GaInO4Zn (R3m), Na_Zn, ordered cell, q = -1, no phonon-electron scattering, n_def = 1e20 cm⁻³, isotropic average | HSE06 (partly with r2SCAN force constants) + T-matrix and Boltzmann transport (remark: the same calculation in r2SCAN missed its lab check on dopants that give free carriers; the change in the bonds probably reaches beyond the atoms calculated; the real, disordered material conducts heat much less well) | lattice thermal conductivity at room temperature with defect scattering from the mass difference only: 24.2 W/(m K)